First-principles data

| formula | symmetry | case | functional | remark | E_f [eV/atom] |
|---|---|---|---|---|---|
| Fe₂CrTiTa₄ | P4/mmm, tetragonal | - | MACE-MPA-0 (machine-learned potential) | - | -0.13 |
| C8H2Br4O4 | C2/m | - | rVV10 | - | -0.46 |
| Cd₄Au₃ | I4/mmm, tetragonal | - | HSE | - | -0.14 |
| Ni₂RuTi₂Si₅ | I4mm, tetragonal | ordered, space group I4mm, 69% unlike pairs | HSE | doubtful: it includes the strain energy of another functional's geometry | -0.48 |
| SnCd₂SSe₂ | P3̄m1, trigonal | - | AM05 | - | -0.49 |
| HgSn₂BeSe₄ | P2/m, monoclinic | - | HSE | doubtful: it includes the strain energy of another functional's geometry | -0.21 |
| ZrSeS₄ | P2/m, monoclinic | - | LDA | doubtful: it includes the strain energy of another functional's geometry | -0.87 |
| Ga2AlB2As5 | R3m | - | GGA-PBEsol | - | -0.02 |
| GaCu₆ | R3̄m, rhombohedral | - | r²SCAN | - | -0.03 |
| PdMnLaSb₂ | P4/nmm, tetragonal | - | HSE | doubtful: it includes the strain energy of another functional's geometry | -0.81 |
| SnPbGePAs | P1, triclinic | - | GGA-PBEsol | doubtful: it relaxed to a cell whose proportions differ from the given one's by over 8% | 0.05 |
| Pr₂GeBr₂ | P3̄m1, trigonal | - | r2SCAN+D3(BJ) | - | -1.85 |
| SiTe₂ (silicon ditelluride) | Pa3̄, cubic | - | LDA+SOC | - | 0.14 |
| ZnCo₃Fe₂ | P3̄m1, trigonal | - | GGA-PBEsol | - | -0.05 |
| C16H28CuN2O2 | C2/c | - | r2SCAN+D3(BJ) | - | -0.21 |
| Hg₂CdMgSe₄ | R3m, rhombohedral | ordered, space group R3m, 30% unlike pairs | N12 | doubtful: it includes the strain energy of another functional's geometry | -0.47 |
| MoTa₂TiO₆ | R3, rhombohedral | - | MS-PBEl | doubtful: it includes the strain energy of another functional's geometry | -2.07 |
| NaTl₂SbO₄ | I4̄, tetragonal | - | GGA-PBEsol | - | -1.15 |
| CTe2 | R-3c | - | GGA-PBEsol | doubtful: it includes the strain energy of another functional's geometry | 1.31 |
| Pt₆CrV | P4/mmm, tetragonal | - | LDA | doubtful: it includes the strain energy of another functional's geometry | -0.30 |
| Li₅Si | P6̄2m, hexagonal | - | SCAN | doubtful: it includes the strain energy of another functional's geometry | -0.16 |
| Mn₂ScCaGe₂ | P3̄m1, trigonal | - | GGA-PBEsol | - | -0.35 |
| TiHf₃S₈ | R3̄m, rhombohedral | - | rev-vdW-DF2 | - | -1.64 |
| Y2Pt4ZnAl3 | P-4m2 | - | SevenNet-0 (machine-learned potential) | - | -1.08 |
| In6PAs2Sb3 | Cm | - | PET-OMat-S (machine-learned potential) | - | -0.15 |
| Al₂BN₂As | P3m1, trigonal | - | r²SCAN | - | -0.76 |
| AgRb₃H₄ | Imm2, orthorhombic | - | GGA-PBEsol | - | -0.12 |
| anti-K2NiF4-type Bi₂Ca₄O | - | - | r²SCAN | - | -1.74 |
| Mg2VPN4 | Fmm2 | - | GGA-PBEsol | - | -0.81 |
| Pb₂NaLiCl₆ | R3, rhombohedral | ordered, space group R3, 38% unlike pairs | PET-OMAD-S (machine-learned potential) | - | -1.42 |
| AlSnGaNi₂ | P2/m, monoclinic | - | r2SCAN+rVV10 | - | -0.38 |
| Al₂Mg₃S₅Se | R3, rhombohedral | - | r²SCAN | - | -1.43 |